Calculations on orthorhombic Cd₃Ni₂Tb₃ (No. 38) with r2SCAN meta-GGA yield a formation energy from the elements of -0.39 eV per atom.
With r2SCAN meta-GGA, we obtain for tetragonal Lu₃Pd₈Zr₄ (No. 107) a formation energy from the elements of -0.79 eV per atom.
Calculations on tetragonal BLiS₄Si (No. 82) with r2SCAN meta-GGA yield a formation energy from the elements of -0.84 eV per atom.
With r2SCAN+rVV10, we obtain for α-TiNBr (Pmmn) a formation energy from the elements of -1.64 eV per atom.
With r2SCAN meta-GGA, we obtain for hexagonal AlNiPu (No. 189) a formation energy from the elements of -0.47 eV per atom.
Calculations on hexagonal BaGa₆Y₂ (No. 191) with DFT (PBE) yield a formation energy from the elements of -0.59 eV per atom.
Calculations on Al2TeSe (P-3m1) with HSE06+D3 yield a formation energy from the elements of -0.55 eV per atom.
With r2SCAN+U, we obtain for monoclinic MoNaO₆V (No. 8) a formation energy from the elements of -2.17 eV per atom.
With r2SCAN meta-GGA, we obtain for hexagonal ErGaMg (No. 189) a formation energy from the elements of -0.56 eV per atom.
With r2SCAN meta-GGA, we obtain for hexagonal Be₃CaRu₂ (No. 191) a formation energy from the elements of -0.17 eV per atom.
Calculations on tetragonal FeMnO₆Sr₂ (No. 123) with r2SCAN+U yield a formation energy from the elements of -2.37 eV per atom.
With r2SCAN meta-GGA, we obtain for orthorhombic Cu₇S₈Sn₂ (No. 38) a formation energy from the elements of -0.37 eV per atom.
With r2SCAN+rVV10, we obtain for Ba3SbO (Pm-3m) a formation energy from the elements of -1.81 eV per atom.
Calculations on marcasite-type OsP₂ with r2SCAN meta-GGA yield a formation energy from the elements of -0.61 eV per atom. When it is measured, the formation enthalpy is -33 kcal/mol (298 K).
With r2SCAN meta-GGA, we obtain for Rb2O2 (Immm) a formation energy from the elements of -1.12 eV per atom. In the lab, it shows a formation enthalpy of -472 kJ/mol (298 K).
With r2SCAN meta-GGA, we obtain for orthorhombic F₄K₂Zn (No. 55) a formation energy from the elements of -2.81 eV per atom.
With r2SCAN meta-GGA, we obtain for monoclinic C₂LaTa (No. 12) a formation energy from the elements of -0.42 eV per atom.
Calculations on cubic BeOs₂Si (No. 225) with r2SCAN meta-GGA yield a formation energy from the elements of -0.30 eV per atom.
With r2SCAN meta-GGA, we obtain for monoclinic AgAlGe₂O₆ (No. 15) a formation energy from the elements of -1.91 eV per atom.
With r2SCAN+rVV10, we obtain for cubic PtY (No. 221) a formation energy from the elements of -1.25 eV per atom. Experimentally, PtY (phase not stated) has a formation enthalpy of -208 kJ/mol (298 K, high temperature calorimetry).
With r2SCAN meta-GGA, we obtain for rhombohedral LiO₁₂P₃Ti₂ (No. 167) a formation energy from the elements of -2.77 eV per atom.
Calculations on tetragonal BO₄Pa (No. 141) with r2SCAN meta-GGA yield a formation energy from the elements of -3.29 eV per atom.
With r2SCAN+rVV10, we obtain for monoclinic S₂Te₂Ti₅ (No. 12) a formation energy from the elements of -1.13 eV per atom.
Calculations on V6C2N (P-31m) with r2SCAN meta-GGA yield a formation energy from the elements of -0.75 eV per atom.